Within r²SCAN, orthorhombic O3 Pb1 Ru1 (Imma) is found to have a mass per unit volume of 9.57 g/cc, an energy above the convex hull of competing phases of 101 meV atom⁻¹, a cohesive energy E_c of 4.66 eV per atom and a Fermi-level density of states of 0.30 per eV per atom.